First-principles data

We ran r²SCAN on intermetallic YMg2Au4Sn (R-3m, #166) and found that its resistivity times mean free path along worst axis is 14.3 ×10⁻¹⁶ Ω m². We ran r2SCAN+rVV10 on CuNBr (P2_1/c, #14) and found that its formation energy is -0.21 eV per atom. We ran r2SCAN+U on MnCaO2Cl (C2/m, #12) and found that its volume is 16.2 Å³ per atom. When Cs2ZnZrS4 (cesium zinc zirconium sulfide) (Fddd, #70) is calculated with r2SCAN+rVV10 shifted to the HSE06 gap, the refractive index at 589 nm (along a) is 2.18, the refractive index at 589 nm (along b) is 2.07 and the refractive index at 589 nm (along c) is 2.04. When NiP3 (Im-3) is calculated with r²SCAN, the absorption of a small sphere in water (400 to 700 nm) is 9.3 μm²/μm³ and the absorption of a small sphere in water (700 to 1350 nm) is 6.1 μm²/μm³. When C14H10F6N6 (C2/c, #15) is calculated with r2SCAN+rVV10, the electrons per atom (filled shells, F 2p) is 5.2 and the band centre from the valence band top (filled shells, F 2p) is -5.76 eV. We ran r2SCAN+rVV10 on Rb8AuI4Br3 (R-3m) and found that its volume is 44.2 Å³ per atom. When ordered Sr0.5Ca0.5AlSi (P-3m1, #164) is calculated with r²SCAN, the electrons per atom (filled shells, Al 3p) is 2.6, the band centre from the Fermi level (filled shells, Al 3p) is -3.29 eV, the electrons per atom (filled shells, Si 3p) is 3.5 and the band centre from the Fermi level (filled shells, Si 3p) is -3.14 eV. When C2H7B7ClIP2 (P2_1/c, #14) is calculated with r2SCAN+rVV10, the quadrupole coupling size (Cl) is 47.9 MHz and the highest NQR line (Cl) is 24.0 MHz. When intermetallic CoRh9Ir2 (P4/mmm, #123) is calculated with r²SCAN, the sizes of spin moments (with spin-orbit coupling, Co) is 2.22 μB. We ran r²SCAN on intermetallic Co3InSn5 (P6/mmm, #191) and found that its interband ε2 (0.5 eV) is 101, its interband ε2 (0.75 eV) is 56, its interband ε2 (1 eV) is 45, its interband ε2 (1.25 eV) is 41, its interband ε2 (1.5 eV) is 38 and its interband ε2 (2 eV) is 29. We ran r2SCAN+U on Sr2MnO6H6 (P2_1/c, #14) and found that its electron mass (at 6° from a) is 0.43 m_e and its electron mass (across that direction) is 0.44 m_e. We ran r²SCAN on intermetallic V7W (R-3m, #166) and found that its mean Bader basin volume (V) is 12.7 Å³ and its mean Bader basin volume (W) is 20.5 Å³. We ran r2SCAN+rVV10 on SrSeS2 (C2/c, #15) and found that its electron effective mass is 0.47 electron masses. When Ca3ZnCoO6 (calcium zinc cobalt oxide) (C2/c, #15) is calculated with r2SCAN+U, the elastic constant (C44) is 67.8 GPa, the elastic constant (C55) is 99.9 GPa, the elastic constant (C66) is 60.4 GPa, the elastic constant (C15) is 31.0 GPa, the elastic constant (C25) is -10.4 GPa and the elastic constant (C35) is 4.0 GPa. When intermetallic Pt4Zn (I4/m, #87) is calculated with r²SCAN, the states at Fermi level with spin-orbit coupling is 0.91 per eV per atom and the cohesive energy with spin-orbit coupling is 4.66 eV/atom. When intermetallic Ca4CoSn8 (Pmm2, #25) is calculated with r²SCAN, the nearest neighbours (Co–Sn) is 2.42 Å, the nearest neighbours (Sn–Sn) is 2.95 Å and the nearest neighbours (Ca–Sn) is 3.24 Å. We ran r²SCAN on Pd12Bi3Te (palladium bismuth telluride) (P4/mmm, #123) and found that its width of hyperbolic range is 0.00 eV and its mean interband ε2 from 800 to 2500 nm is 31. When TlCrHfSe4 (thallium chromium hafnium selenide) (P2/m, #10) is calculated with r2SCAN+rVV10 shifted to the HSE06 gap, the refractive index at 589 nm (along b) is 3.35, the refractive index at 589 nm (at 32° from a) is 3.28 and the refractive index at 589 nm (at 31° from c) is 3.64. When Ca2PtIrO6 (C2/m) is calculated with r²SCAN, the sizes of spin moments (with spin-orbit coupling, Ir) is 0.41 μB. We ran r²SCAN on CaIrP (calcium iridium phosphide) (P2_13, #198) and found that its bulk modulus is 113 GPa. We ran r²SCAN on Cs2MgU3O12 (R-3m) and found that its resistivity times mean free path along worst axis is 72.8 ×10⁻¹⁶ Ω m² and its spin polarisation of current is -5 %. When Ca4Al3Ge (calcium aluminum germanide) (Pmm2, #25) is calculated with r²SCAN, the interband ε2 (0.5 eV) is 15, the interband ε2 (0.75 eV) is 13, the interband ε2 (1 eV) is 17, the interband ε2 (1.25 eV) is 21, the interband ε2 (1.5 eV) is 17 and the interband ε2 (2 eV) is 17. When Y2Ca3Si3O12 (Ia-3d, #230) is calculated with r2SCAN + spin-orbit coupling, the valence spin splitting is 0.00 meV, the valence spin splitting coefficient α is 0.00 eV Å, the conduction spin splitting is 0.00 meV and the conduction spin splitting coefficient α is 0.00 eV Å.